Crystal & System & Functional & Remark & Result \\
\hline
product adduct of the vapor-phase abstraction step MoO2Cl2 + SiCl3 → MoO2Cl + SiCl4 & total electron spin 1/2 & ωB97X-D3(BJ) & - & interatomic distance R(Mo-Cl) for the bond cleaved during the reaction 2.53 Å; MBO(Mo–Cl) for the bond broken during the reaction 0.41; Si–Cl separation for the bond created by the reaction 2.10 Å; Si-Cl Mayer bond order (bond formed by the reaction) 0.97 \\
dissociation of H from adsorbed BHOC(CH3)(CHC(CH3)(O)), leaving BOC(CH3)(CHC(CH3)(O))* with H* also adsorbed, at Ir(211) & - & rev-vdW-DF2 & not checked against measurements & reaction energy for separately adsorbed reactants and products -1.02 eV \\
the aqueous cleavage of the Si-N bond of Si(CH3)(NH2)2-NHSiH3 (a cluster model of SiCN) by HF with H3O⁺ & 3 further explicit waters, etchant at 1 mol/L, its parts already together, associative path & ωB97M-V/SMD//B3LYP-D4 & this method missed its lab check; probably overstates the barrier, as another protonated group would leave first; another path, with a much lower barrier, may be taken instead; ωB97M-V's Si-N barriers are far below those from measured etch rates & activation free energy at 25 °C (largest rise from the reactants or any earlier minimum) 52.0 kJ mol⁻¹; log10 of the pseudo-first-order Eyring rate constant per bond in s⁻¹ at 25 °C and 1 mol/L preassociated etchant 3.7 \\
pristine RuAl(110) & surface Al atom (bonded to 6 Ru and 4 Al, and to W of the adsorbate; 0.1 Å below the adsorbate-free surface's top heavy atom; one of 2 alike) beside reacted WCl6 (split into Cl4W (on Al and Ru) and 2 × Cl (on Al and Ru)), adsorbate coverage of 1.00 per nm² & PBEsol ΔSCF on r2SCAN+rVV10 geometries & its lab check passed, but had no case like this; other products may be lower & aluminum 2p3/2 core-electron binding energy shift (ΔCEBE) from the same level in the substrate 0.38 eV \\
reaction [MnO3(OH)]⁻(aq) ⇌ [MnO4]²⁻(aq) + H⁺(aq) & - & r2SCAN-D4/SMD//B3LYP-D4 with no outer waters and a literature proton hydration energy & the same calculation in ωB97M-V/SMD missed its lab check; the method's mean absolute error on like measurements is 4.0 log units & acid ionization constant (pK_a) at 25 °C 11.5 \\
clean monoclinic HfO2(001) & ordered monolayer of the thiol C10H5F17S (R-SH → RS* + H*, R = 1H,1H,2H,2H-perfluorodecyl, H* on a surface anion), packing density 1.9 molecules/nm², 1 per supercell & rev-vdW-DF2 & this kind of calculation missed its lab check & coating thickness t (highest atom of the surface before coating to highest atom of the monolayer, H ignored) 8.2 Å \\
hydroxylated (0001) slab of wurtzite ZnO (bridging OH: 5.6 nm⁻²) & C atom (bonded to 3 H and O) of intact adsorbed MeOH, adsorbate coverage of 0.92 per nm² & HSE06 ΔSCF on r2SCAN+rVV10 geometries & the slab has an unscreened polarization field; the slab's own field lowers the top's lines by roughly 0.2 eV against the substrate's; a bond of the surface opens & C 1s core ionization energy (relative to the vacuum level of the surface with no adsorbate, calibrated using one experimental peak) 290.34 eV \\
gas-phase dissociative ionization e⁻ + HfCp(NH2)3 → HfCp(NH2)2⁺ + NH2 + 2 e⁻ & - & PBE0-D3(BJ)//ωB97X-D3(BJ) & not checked against measurements & thermodynamic threshold (T = 0 K) 9.74 eV \\